Simulation summary

Q: What does HSEsol give for MnTe (space group P63/mmc)?
A: The largest local spin magnetic moment μ$_{spin}$ is 3.817 μB.
In the lab, MnTe (NiAs type, P63/mmc) shows an ordered moment of 5 μB (for Mn).

Task: estimate the rev-vdW-DF2 result for CuGeSb$_{2}$Se$_{5}$ (space group P3m1).
Answer: crystal density 6.112 g/cm^3, nearest-neighbor distance averaged over all atoms 2.740 Å, cell parameter a 3.949 Å, c-axis lattice parameter 15.58 Å and first-shell ⟨d⟩ at the Se site 2.800 Å

Task: estimate the r2SCAN result for SnSi$_{5}$Ge$_{6}$ (space group C2).
Answer: lowest ω$_{opt}$(Γ) (< 0 if imaginary) 82.32 cm⁻¹

Task: estimate the PBE result for rhombohedral Ba$_{2}$BiTaO$_{6}$ ([1-100] axis strained uniaxially by +2%) (remark: doubtful: the cells may differ in a second way, such as a distortion that only some of them made, so their differences needn't come from the stated change).
Answer: harmonic mean of the directional hole effective masses 0.442 m_e, ΔE vs. the undeformed cell 1.377 meV atom⁻¹ and uniaxial stress (+ tensile, − compressive) 2.422 GPa

Q: What does PBE give for AuCuSn8 (space group C222)?
A: The b-axis lattice constant is 11.72 Å.

Q: What does PBE give for Al$_{2}$CS (space group R3m) ((0001) in-plane biaxial strain of -3%)?
A: The ΔE vs. the undeformed cell is 25.52 meV atom⁻¹ and the mean in-plane stress (negative in compression) is -9.123 GPa.

Task: estimate the r2SCAN result for LaTaO$_{4}$ (space group P-4m2) (remark: doubtful: it includes the strain energy of another functional's geometry).
Answer: E$_{form}$ -3.20 eV/atom

Task: estimate the PBE result for PtPd7Si4 (space group Pmm2) (remark: doubtful: it includes the strain energy of another functional's geometry).
Answer: E$_{form}$ -0.52 eV/atom

Task: estimate the PBE result for Ta$_{2}$VC$_{3}$ (space group C2/c) (+2.25% shear deformation between [100] and [010]).
Answer: calculated band gap E$_{g}$ 0.00 eV

Task: estimate the HSE03 result for zinc-blende CdS (space group F-43m).
Answer: calculated lowest direct bandgap 1.874 eV
As measured, it has a band gap of 2.42 eV (sphalerite, 298 K).

Q: What does GW (G0W0 from PBE) give for wurtzite LiBr?
A: The calculated lowest direct bandgap is 7.349 eV.
In the lab, LiBr (NaCl structure, Fm-3m) shows a band gap of 7.6 eV.

Q: What does PBEsol give for InGaAlP$_{3}$ (space group P3m1)?
A: The electron band mass is 0.13 m_e.

Task: estimate the LDA result for VGe$_{3}$ (space group Pm-3n).
Answer: magnetic moment 0.35 μ_B/atom

Task: estimate the r2SCAN result for TiN$_{2}$S$_{6}$ (space group Fdd2) (remark: doubtful: it includes the strain energy of another functional's geometry).
Answer: E$_{form}$ 0.01 eV/atom

Q: What does optB88-vdW give for I-AuBr (space group I41/amd) (remark: doubtful: it includes the strain energy of another functional's geometry)?
A: The E$_{form}$ is -0.27 eV/atom.
In the lab, AuBr (phase not stated) shows a formation enthalpy of -3.4 kcal/mol (298 K).

Task: estimate the PET-OMAD-S (machine-learned potential) result for SiGe$_{7}$ (space group P3m1) ([0001] axis strained uniaxially by -3%).
Answer: ΔE vs. the undeformed cell 8.463 meV atom⁻¹ and uniaxial stress (+ tensile, − compressive) -4.069 GPa